| crystal | symmetry | functional | volume [Å³ per atom] |
|---|---|---|---|
| MgCdZn6O8 | Pm | SevenNet-0 (machine-learned potential) | 12.9 |